ωB97M-V//ωB97X-D3(BJ) gives the exit-channel complex of the gas-phase Co(CH$_{2}$CHCH$_{2}$)(CO)$_{3}$ + SiH$_{2}$Cl$_{2}$ → CoCl(CO)$_{3}$ + SiH$_{2}$ClCH$_{2}$CHCH$_{2}$ ligand exchange (spin singlet) (remark: not checked against measurements) a relative enthalpy at 298 K (vs. separated reactants) of 10.7 kJ mol⁻¹. transition-state theory on rev-vdW-DF2//r²SCAN+rVV10 predicts that MoO2Br2 adsorbed on β-Si$_{3}$N$_{4}$(0001) with 6.0 × 10¹⁴ cm⁻² OH and 6.0 × 10¹⁴ cm⁻² NH (1.50 nm² surface unit cell) (remark: not checked against measurements; the slab has a lower form) has an Arrhenius E$_{a}$ for molecular desorption at 250 °C of 0.56 eV, a log10 of the rate coefficient for molecular desorption in s⁻¹ at 150 °C of 11.3 and a log10 of the rate coefficient for molecular desorption in s⁻¹ at 250 °C of 12.6.